Simulation summary

Task: estimate the DFT-PBE result for a 2D form of NbW₃O₈.
Answer: electronic density of states near the Fermi level (within about 0.2 eV) 0.112 states/eV per atom

Task: estimate the AM05 result for B2 LaZn.
Answer: electronic density of states near the Fermi level (within about 0.2 eV) 1.052 states/eV per atom and average vF 3.896 10⁵ m/s

Task: estimate the TPSS result for Si₄GeSn₃ [No. 3] (uniaxial strain ε = +1% along [010]).
Answer: electronic density of states near the Fermi level (within about 0.2 eV) 0.030 states/eV per atom

Task: estimate the SCAN result for Si₅C₃Ge₂ [No. 44] ((001) biaxial strain, ε = +2%).
Answer: electronic density of states near the Fermi level (within about 0.2 eV) 0.086 states/eV per atom

Q: What does r2SCAN+D4 give for alpha′-Ag₃In [No. 221] ((111) biaxial strain, ε = +1.6%)?
A: The electronic density of states near the Fermi level (within about 0.2 eV) is 0.289 states/eV per atom, the average vF is 12.60 10⁵ m/s and the mean in-plane stress σ∥ (positive = tensile) is 1.708 GPa.

Q: What does DFT-PBE give for Pb₂SnTiS₆ [No. 25]?
A: The electronic density of states near the Fermi level (within about 0.2 eV) is 0.105 states/eV per atom.

Task: estimate the DFT-PBEsol result for a 2D form of InAsS₄ (remark: doubtful: the average over energy may be far from the value at the Fermi level itself, and can even change the other way).
Answer: electronic density of states near the Fermi level (within about 0.2 eV) 0.403 states/eV per atom

Task: estimate the TPSS result for K₂ZrWO₆ [No. 123].
Answer: electronic density of states near the Fermi level (within about 0.2 eV) 0.098 states/eV per atom

Q: What does DFT-PBE give for Ni₃Cu₃Sn₂ [No. 6] (10 GPa)?
A: The electronic density of states near the Fermi level (within about 0.2 eV) is 0.452 states/eV per atom.

Task: estimate the DFT-PBE result for MoFeB₂ [No. 26].
Answer: electronic density of states near the Fermi level (within about 0.2 eV) 0.602 states/eV per atom, degree of spin polarisation around EF -38.56 % and largest local magnetic moment (spin contribution) 1.459 μB

Task: estimate the DFT (LDA) result for GaSbSeTe₂ [No. 12].
Answer: electronic density of states near the Fermi level (within about 0.2 eV) 0.343 states/eV per atom

Task: estimate the rSCAN result for palladium.
Answer: electronic density of states near the Fermi level (within about 0.2 eV) 2.069 states/eV per atom and average vF 2.909 10⁵ m/s

Task: estimate the PW91 result for CaCuO2 [P4/mmm].
Answer: electronic density of states near the Fermi level (within about 0.2 eV) 0.183 states/eV per atom and average vF 6.502 10⁵ m/s

Q: What does revPBE give for SrAg₂Si₂ [No. 139]?
A: The electronic density of states near the Fermi level (within about 0.2 eV) is 0.306 states/eV per atom.

Q: What does DFT-PBEsol give for Ni₅Au₃ [No. 139]?
A: The electronic density of states near the Fermi level (within about 0.2 eV) is 1.576 states/eV per atom, the degree of spin polarisation around EF is -76.64 % and the largest local magnetic moment (spin contribution) is 0.649 μB.

Q: What does PBE+D3(BJ) give for LaYTe₆ [No. 38] ((001) in-plane biaxial strain of +1%, no out-of-plane cell relaxation) (remark: doubtful)?
A: The electronic density of states near the Fermi level (within about 0.2 eV) is 0.275 states/eV per atom.

Q: What does PW91 give for Si₂Mo₂CN [No. 65]?
A: The electronic density of states near the Fermi level (within about 0.2 eV) is 0.555 states/eV per atom.

Q: What does DFT (LDA) give for Ni₂TlS₂ [No. 139]?
A: The electronic density of states near the Fermi level (within about 0.2 eV) is 0.853 states/eV per atom.

Q: What does DFT-r2SCAN give for Nb3RuN4 [P3m1] (+1.5% biaxial strain in the (0001) plane, other dimensions held)?
A: The electronic density of states near the Fermi level (within about 0.2 eV) is 0.415 states/eV per atom.

Task: estimate the DFT-PBEsol result for a 2D form of SnVS₄.
Answer: electronic density of states near the Fermi level (within about 0.2 eV) 0.427 states/eV per atom, degree of spin polarisation around EF 64.39 % and largest local magnetic moment (spin contribution) 0.734 μB

Q: What does DFT-PBEsol give for Hf2AgCd [P4mm] (+3% biaxial strain in the (001) plane, other dimensions held)?
A: The electronic density of states near the Fermi level (within about 0.2 eV) is 0.342 states/eV per atom, the average vF is 5.176 10⁵ m/s, the strain-induced change in total energy is 25.90 meV per atom and the mean in-plane stress σ∥ (positive = tensile) is 6.525 GPa.

Task: estimate the DFT-PBEsol result for PdNiGe₄ [No. 166].
Answer: electronic density of states near the Fermi level (within about 0.2 eV) 0.383 states/eV per atom

Q: What does DFT-PBE give for Nb₆PtPd [No. 123] ((110) biaxial strain, ε = -0.5%)?
A: The electronic density of states near the Fermi level (within about 0.2 eV) is 1.040 states/eV per atom, the strain-induced change in total energy is 0.992 meV per atom and the mean in-plane stress σ∥ (positive = tensile) is -1.376 GPa.

Q: What does DFT (LDA) give for Nb₂SSe₃ [No. 156]?
A: The electronic density of states near the Fermi level (within about 0.2 eV) is 0.920 states/eV per atom.